{"formula": "dangling bond of Si3≡Si• type near the Si(001)/SiO₂ interface (model 3)", "case": "0.8 Å into the Si from interface 2, total charge 0, reaction: Si• + HF → Si-F + H", "xc": "r2SCAN+rVV10 + transition-state theory with a kT/h prefactor", "remark": "one path at one site in one model; the released atom ends up bonded, not free; the products have a lower arrangement; not checked against measurements", "log10 of the ZPE-corrected reverse rate constant in s⁻¹ at 125 °C": -3.7, "log10 of the ZPE-corrected reverse rate constant in s⁻¹ at 400 °C": 3.3}
{"formula": "reaction CH3OH* → CH3* + OH* on Ir(211) precovered with 1.6 (MeCp) per nm²", "case": "1.82 nm² cell", "xc": "rev-vdW-DF2", "remark": "this method missed its lab check on clean surfaces' barriers; a lower path, on which other bonds change too, may exist", "forward barrier Ea,fwd, referenced to the adsorbed reactant [eV]": 1.46, "reverse barrier height, Eb,rev, from products at infinite separation on the surface [eV]": 2.60, "apparent activation energy relative to the gas-phase reactant [eV]": 0.67}
{"formula": "anatase (titanium dioxide)", "case": "Ni_Ti, net spin 2 μB at charge +2 and 1 μB at charge +1", "xc": "HSE", "remark": "the same atoms are lower as another defect; the host itself traps this carrier about as well", "transition level ε(1+/2+) measured from the VBM [eV]": 0.61, "transition level ε(1+/2+) measured down from the CBM [eV]": 3.07}
{"formula": "near-interface H_i at the Al₀.₂₅Ga₀.₇₅N(0001)/Al₂O₃ interface", "case": "2.4 Å into the Al0.25Ga0.75N from interface 2, the N face, (000-1), of Al0.25Ga0.75N against Al2O3, bonded to 1 N at charge +1, bonded to 2 Al + 1 Ga at charge -1", "xc": "HISS", "remark": "one site in one model; a metastable level in HSE06; the same calculation in HSE06 missed its lab check", "thermodynamic charge transition level ε(0/-1) referenced to the Al₀.₂₅Ga₀.₇₅N valence band maximum [eV]": 2.28}
{"formula": "one Mn atom on free-standing pristine monolayer h-BN, at 2% biaxial tension", "case": "at the transition state for passing through", "xc": "r2SCAN+rVV10", "magnitude of z relative to the sheet midplane [angstrom]": 0.54, "Bader partial charge of manganese [e]": 1.25, "Hirshfeld moment on Mn [μ_B]": 3.89, "N↑ − N↓ [μ_B]": 5, "distance of closest approach between Mn and N atoms [angstrom]": 1.82, "distance of closest approach between Mn and B atoms [angstrom]": 2.06}
{"formula": "gallium zinc oxide (amorphous, 1 Ga per 5 Zn)", "case": "Zn atom (bonded to 5 O; to 4 O without the defect; 3.74 Å from the defect) at interstitial H (charge -1; as a hydroxyl; nearest metals Zn at 2.4 Å, Ga at 2.4 Å, Zn at 2.5 Å, Zn at 2.7 Å and Zn at 2.7 Å)", "xc": "LAK on r2SCAN geometries", "remark": "such values missed their lab check; a learned potential made the glass; metals trap two of the electrons, and in HSE06 such forms are almost never as stable as charge +1; includes a lasting rearrangement of the glass", "⁶⁷Zn quadrupole coupling constant (C_Q) [MHz]": 16.6}
{"formula": "slab of Ge(111) whose top-layer atoms are each capped with one H", "case": "etch step (*Ge)SiHF2 → *GeH + SiF2(g) (SiF2 leaving), 1.25 nm² cell", "xc": "HSE06-D3(BJ)//r2SCAN+rVV10 with a CCSD(T) cluster correction", "remark": "r2SCAN+rVV10 missed its lab check on desorption", "reaction energy (products separated) [eV]": 1.84}
{"formula": "hexagonal lanthanum oxide", "sg": "P3̄m1", "case": "Oᵢ, net spin 0 μB at charge 0 and 1 μB at charge -1, in a metastable form at charge -1", "xc": "DD-r2SCAN", "remark": "one charge is never the lowest (negative U); from an extrapolated curve; such values missed their lab check", "relaxation energy in charge state -1, from the equilibrium geometry of charge state 0 [eV]": 1.02, "S (q = -1, from the q = 0 geometry)": 31}
{"formula": "gas-phase reaction IrCl3 + H2 → IrHCl2 + HCl", "xc": "CCSD(T)//ωB97M-V", "remark": "not checked against measurements; the program warned about an electronic state; oxidative addition wasn't searched", "one-step barrier height in enthalpy at 298 K with respect to the free reactants [kJ/mol]": 37.5}
{"formula": "sinoite (disilicon dinitride oxide)", "case": "nearest-neighbor F_O–Al_Si pair, charge -1, spin 1/2, about C1 symmetry, nucleus: N with 3 Si at 1.71 to 1.78 Å, 1.78 Å from the atom with the most spin", "xc": "DD-PBE0 on HSE06 geometries", "remark": "this charge is never the stable one", "¹⁴N Fermi contact hyperfine constant [MHz]": 52.1, "¹⁴N dipolar HFCC A_dip (A∥ = A_iso + 2A_dip) [MHz]": 4.62, "e²Qq/h (¹⁴N) [MHz]": -2.21, "∫(ρ↑ − ρ↓) dV over the atom's Voronoi cell [electrons]": 0.104}
{"formula": "GaN (gallium nitride)", "case": "Co_Ga, charge +1, spin 5/2, about C3v symmetry, nucleus: Ga with 4 N at 1.93 to 1.99 Å, 3.19 Å from the atom with the most spin, mean of 3 alike", "xc": "DD-PBE0 on HSE06 geometries", "nuclear quadrupole coupling constant (NQCC) of gallium-69 [MHz]": 14.9, "∫(ρ↑ − ρ↓) dV over the atom's Voronoi cell [electrons]": 0.011}
{"formula": "NiF2(110)", "case": "reaction Ni(py)* + pyridine(g) → Ni(py)2* (py = pyridine) at a top Ni atom (originally bonded to 5 F), 1.20 nm² cell", "xc": "ωB97M-V//r2SCAN+rVV10", "remark": "not checked against measurements; a state may be metastable", "ligand uptake energy (negative = exothermic) [eV]": -0.46}
{"formula": "amorphous In-Zn oxide (In:Zn = 1:1)", "case": "Zn atom (bonded to 4 O at 1.92 to 2.02 Å) (the higher in coupling of 2 such), defect-free, quenched sample 7", "xc": "r2SCAN with semicore states", "remark": "such values missed their lab check; a learned potential made the glass", "⁶⁷Zn quadrupole coupling constant (C_Q) [MHz]": 25.9}
{"formula": "the reaction Rh(C2H4)2(acac)* → Rh(CH3C(O)CHC(CH2)O)(C2H4)2* + H* on Rh(111) precovered with 10.2 Si per nm²", "case": "1.57 nm² cell, acac: acetylacetonate", "xc": "harmonic transition-state theory on optB88-vdW//rev-vdW-DF2", "remark": "the same calculation in rev-vdW-DF2 missed its lab check on clean surfaces' barriers; the surface itself rearranges; may be too fast, as any rise to the separated fragments isn't counted", "log10 γ at 300 °C, γ = reaction probability per gas-surface collision": 0.0}
{"formula": "a single Zn adatom on Hf(0001)", "xc": "RPBE", "remark": "the same calculation in r2SCAN+rVV10 missed its lab check on barriers; the slab's magnetism may be an artefact", "hopping barrier along the easiest diffusion direction [eV]": 0.150}
{"formula": "Si(100)-(2×1)-H phase with all dimers doubly occupied as H–Si–Si–H", "case": "band of the Hf-O stretch of O bonded to C and Hf (one mode per cell) at the reacting site after the step Si-H* + Hf(MeCp)2Me(OMe) → Si-Hf(MeCp)2(OMe)* + CH4, 1.2 nm² cell", "xc": "GGA-PBEsol", "remark": "the product may have lower forms", "ω_harm [cm-1]": 477}
{"formula": "polar orthorhombic zirconia", "case": "Zn_Zr", "xc": "r2SCAN with HSE06 band edges", "remark": "the host's gap may be too narrow; the carriers probably lie mostly on the host's atoms", "transition level ε(0/2+) measured from the VBM [eV]": 0.94, "transition level ε(0/2+) measured down from the CBM [eV]": 4.55, "transition level ε(2−/0) measured from the VBM [eV]": 1.29, "transition level ε(2−/0) measured down from the CBM [eV]": 4.21}
{"formula": "Mo(110)-(2×1) with 0.5 ML of O in threefold hollow sites", "case": "Cl atom (in ClMoO2; bonded to Mo) of the adsorbed product of the step MoO2Cl2 → MoO2Cl* + Cl*, coverage 0.89 per nm²", "xc": "r2SCAN ΔSCF on r2SCAN+rVV10 geometries", "remark": "its lab check passed, but had no case like this; the product may have lower forms", "Cl 2p3/2 binding energy (referenced to the Fermi level, calibrated to one measured line) [eV]": 198.09}
{"formula": "α-quartz germanium dioxide", "sg": "P3₁21", "case": "Siᵢ, with the pure elements as reservoirs", "xc": "r2SCAN with HSE06 band edges", "remark": "a lower state may be missing; an unsure finite-size correction; the guest may have taken a host atom's site; not checked against measurements", "midgap formation energy [eV]": -2.25}
{"formula": "alpha-cristobalite SiO₂ (101) surface carrying 4.9 × 10¹⁴ single silanols/cm²", "case": "band of the O-H stretch of weakly hydrogen-bonded OH bonded to Si (2 modes per cell) at the reacting site before the step O-HfCl3* + N2H4 → O-HfCl2(NHNH2)* + HCl (earlier: HfCl4 binds at O-H and loses Cl as HCl), 1.6 nm² cell", "xc": "r2SCAN+rVV10", "remark": "such values missed their lab check in r2SCAN+rVV10", "harmonic vibrational frequency (intensity-weighted average) [cm-1]": 3780, "harmonic wavenumber ν̃ of the deuterated analogue (D instead of H) [cm-1]": 2754}
{"formula": "O-site F dopant in amorphous InGaZnO (In/Ga/Zn = 2/1/2)", "case": "at an O site originally bonded to Ga at 1.94 Å, Zn at 1.98 Å, Zn at 1.99 Å, In at 2.22 Å", "xc": "HSE", "remark": "a learned potential made the glass; not checked against measurements; one site in one model", "Fermi level, counted upwards from the conduction band minimum, at which the ion takes two electrons and parts into a neutral O vacancy and a distant ion (charge +1) [eV]": 0.97}
{"formula": "gallium zinc oxide (amorphous, 2 Ga per 1 Zn)", "case": "O atom (of a hydroxyl; neighbours Zn at 2.03 Å (which has 4 O), Ga at 2.09 Å (5 O), Zn at 2.09 Å (4 O); H at 0.973 Å; 0.97 Å from the defect) at interstitial H (charge +1; as a hydroxyl; nearest metals Ga at 2.3 Å, Zn at 2.5 Å, Zn at 2.5 Å, Ga at 2.9 Å and Ga at 3.1 Å)", "xc": "HSE06 ΔSCF on r2SCAN geometries", "remark": "a learned potential made the glass; without the cell's charged background, about 0.2 eV higher per unit of positive charge", "ΔEB(O 1s) with respect to the pristine-film O average [eV]": 1.87}
{"formula": "gas-phase dissociative ionization e⁻ + BBr3(NHMe2) → BBr3⁺ + HNMe2 + 2 e⁻", "xc": "PBE0-D3(BJ)//ωB97X-D3(BJ)", "remark": "not checked against measurements", "0 K thermochemical limit for the reaction [eV]": 11.67}
{"formula": "one Si atom on suspended graphene with a hexagonal hexavacancy whose 6 edge carbons are substituted with O", "xc": "r2SCAN+rVV10", "remark": "bonds of the sheet break open; assumes that the spin changes freely", "zero-point-energy correction to the through-sheet barrier measured from the adsorption minimum [eV]": -0.03}
{"formula": "a free-standing (112) film of 8 cation layers cut from tetragonal (P42/nmc) HfO2", "case": "indexed on a 3.6 × 3.6 × 5.2 Å cell, with 1 HF taken up on each face per 36 Å² cell", "xc": "HSE06 on r2SCAN+rVV10 geometries", "remark": "not checked against measurements; the bare film is only metastable; it may have no barrier to the lower form; only metastable", "adsorption energy per HF relative to the bare film (negative if favorable) [eV]": -3.091}
{"formula": "reaction Ni(Me-amd)2(g) + 3 Al(CH3)3(g) → NiAl(s) + 2 Al(Me-amd)(CH3)2(g) + 5 CH3(g)", "case": "Me-amd: N,N'-dimethylacetamidinate", "xc": "optB88-vdW//rev-vdW-DF2", "remark": "this method missed its lab check, putting depositions too far uphill", "reaction energy from total electronic energies [eV]": 3.66, "free energy of reaction, ΔGr, at 200 °C and a partial pressure of 1 bar for each gas [eV]": 1.49, "free energy of reaction, ΔGr, at 300 °C and a partial pressure of 1 bar for each gas [eV]": 1.11, "free energy of reaction, ΔGr, at 400 °C and a partial pressure of 1 bar for each gas [eV]": 0.74}
{"formula": "interstitial oxygen in amorphous indium gallium oxide (In:Ga = 2:1)", "case": "at a site where it rests at charge 0 as a peroxide ion, with O bonded to Ga at 1.92 Å, In at 2.18 Å, and O bonded to In at 2.15 Å, In at 2.26 Å", "xc": "DD-PBE0", "remark": "a learned potential made the glass; not checked against measurements, and a related check on crystals missed; a single hole may be bound too weakly; one site in one model", "transition level ε(1−/0) measured down from the CBM [eV]": 0.67, "transition level ε(2−/1−) measured down from the CBM [eV]": 1.61, "transition level ε(1−/0) measured from the VBM [eV]": 2.55, "transition level ε(2−/1−) measured from the VBM [eV]": 1.61}
{"formula": "the reaction NiCp(NO)* → Ni(cyclo[CCHCHCHCH])(NO)* + H* on Si-terminated NiSi2(111) precovered with 15.6 Ni per nm²", "case": "1.15 nm² cell", "xc": "RPBE//rev-vdW-DF2", "forward barrier Ea,fwd, referenced to the adsorbed reactant [eV]": 0.77, "apparent activation energy relative to the gas-phase reactant [eV]": -0.09}
{"formula": "amorphous In-Ga-Zn oxide (In:Ga:Zn = 2:3:1)", "case": "Ga atom (bonded to 4 O; 3.55 Å from the defect) at an O vacancy (charge +2; the missing O was bonded to 1 In and 2 Ga; nearest metals Ga at 1.9 Å, Ga at 2.3 Å, In at 2.5 Å, In at 3.0 Å and Ga at 3.2 Å)", "xc": "r²SCAN", "remark": "such values missed their lab check; a learned potential made the glass", "⁷¹Ga C_Q [MHz]": -18.9, "electric-field-gradient (EFG) asymmetry η": 0.80}
{"formula": "gaseous PCl2(hmds)⁺", "case": "doublet, cation of: (bis(trimethylsilyl)amino)dichlorophosphine", "xc": "ωB97X-D3(BJ)", "Hirshfeld charge q(P) [e]": 0.44, "minimum Hirshfeld charge on a single Cl atom [e]": 0.08, "highest net charge on an individual chlorine atom from Hirshfeld population analysis [e]": 0.10, "Hirshfeld group charge of the hmds ligand [e]": 0.38, "Hirshfeld Nα − Nβ for the P atom": 0.52, "minimum Cl atomic spin population (Hirshfeld)": 0.12}
{"formula": "TaN(100) (cubic, clean, distorted)", "case": "N atom (bonded to 2 C and Sn; N-C 1.45 Å, N-Sn 2.07 Å) of intact adsorbed Sn(NMe2)4, coverage 0.65 per nm²", "xc": "r2SCAN ΔSCF on r2SCAN+rVV10 geometries", "remark": "its lab check passed, but had no case like this; the thin slab distorts; the surface is metastable, as it has a lower form; the slab is probably too thin, so it may be 0.4 eV off; at best metastable, as a reacted form is lower", "initial-state component of the N 1s binding energy shift with respect to the substrate line [eV]": -1.04}
{"formula": "β-Ga2O3", "sg": "C2/m", "case": "Fe on Ga's site next to Zn on Ga's site, charge -1, spin 5/2, on the Ga site with 4 O at a mean 1.84 Å and the Ga site with 6 O at a mean 2.00 Å, about C1 symmetry, nucleus: Ga with 6 O at 1.89 to 2.09 Å, 3.02 Å from the atom with the most spin", "xc": "r2SCAN on HSE06 geometries", "nuclear quadrupole coupling constant (NQCC) of gallium-69 [MHz]": -12.0, "∫(ρ↑ − ρ↓) dV over the atom's Voronoi cell [electrons]": 0.006}